Calculated properties

Task: estimate the r²SCAN result for YC₂O₆ in C2/c.
Answer: volume per atom 11 Å³/atom